Compound, Case, Functional, Remark, "Et − Ev (+2/0), GaN [eV]"
C on Ga's site with added H near the interface of Al2O3 on GaN(0001), "1.3 Å from the Al2O3/Ga-face GaN(0001) interface (interface 1), on the GaN side", TASK, one site in one model; the passivant doesn't stay bonded at the defect; its depth differs with its charge; the same calculation in HSE06 missed its lab check, 1.36